Simulation summary

Within r²SCAN, tetragonal NiFeCaAs2 [I-4m2, no. 119] (remark: not the ground state) is found to have a formation energy of -0.62 eV per atom.